ZnPd₆Zr [P4/mmm, #123], neutral interstitial O atom, supercell size: 32 atoms; r2SCAN-L; mean density of states in a window of roughly ±0.4 eV centred on E_F: 0.548 states/eV per atom
ZnPt₂ScSr [I4̄m2, #119], neutral interstitial O atom, supercell size: 25 atoms; optB88-vdW; mean density of states in a window of roughly ±0.4 eV centred on E_F: 0.474 states/eV per atom
Ag4Al5 [P-1], Li substituting for Ag (site 1 of 2), 1 in 16; HSE06; mean density of states in a window of roughly ±0.4 eV centred on E_F: 0.284 states/eV per atom
CuAgHf₂ [P4mm, #99]; optB88-vdW; mean density of states in a window of roughly ±0.4 eV centred on E_F: 0.516 states/eV per atom